Calculated properties

Sn2S3Se in Imm2, (1 1 0) facet, 15.7 Å film by PBE+D3(BJ) => electron affinity 5.25 eV
Si3Ge2Sn in P3m1, (11-20) facet, 4.0 Å film, hydrogen-capped by PBE => electron affinity 2.93 eV
Ga2CO in R3m, (11-20) facet, 8.2 Å film by PBEsol => electron affinity 4.94 eV
wurtzite HgS in P63mc, (11-20) surface, 6.2 Å film by HSE06 (remark: doubtful: the cells may differ in a second way, such as a distortion that only some of them made, so their differences needn't come from the stated change) => electron affinity 3.19 eV
Bi2S3, 2D form by PBEsol => electron affinity 5.48 eV
CdZnTe2 in R3m, (11-20) facet, 9.0 Å film by PBE => electron affinity 3.78 eV
LiAgCl2 in P4/mmm, (110) surface, 13.3 Å film by MS2 => electron affinity 3.26 eV
CuPt-ordered InAlP2 in R3m, (11-20) facet, 8.1 Å film by HSE06@PBE => electron affinity 3.77 eV
lautite (CuAsS) in Pnma, (0 1 0) facet, 3.8 Å film by PBE => electron affinity 4.87 eV
GaAl4As5 in I-4, (1 0 0) facet, 4.5 Å film by HSE06 (remark: doubtful: the step to a band edge, which was taken from another method's bands, may not hold here) => electron affinity 4.46 eV
corundum-type In2O3 in R-3c, (0001) surface, 7.4 Å film by PBE => electron affinity 5.08 eV; vs experiment: In2O3 (Ia-3): electron affinity = 4.3 eV
BiSb in R3m, (11-20) facet, 8.9 Å film by PBEsol => electron affinity 4.24 eV